[PBEsol+DMFT] calcium cobalt fluoride CaCoF5 (C2/m, #12): maximum long-time d-shell magnetic moment in the paramagnetic phase = 3.804 μ_B, largest equal-time local magnetic moment of any d shell = 3.826 μ_B
[r²SCAN+D3(BJ)] IrTeBr (Pmmn, #59): cell volume per atom = 25 A^3/atom